Simulation summary

VSr3PO8 in R3m
functional: LDA+U
remark: doubtful: it includes the strain energy of another functional's geometry
energy relative to the composition-weighted average of Sr3V2O8 and Sr3P2O8 in their R-3m forms: 7.876 meV/atom